| Formula | Case | Functional | Electronic DOS in a window of about ±0.2 eV centered on the Fermi energy [states/eV per atom] |
|---|---|---|---|
| Mg2YAg | (110) film, about 7 Å thick, with Hg for the outermost Mg | optPBE-vdW | 0.793 |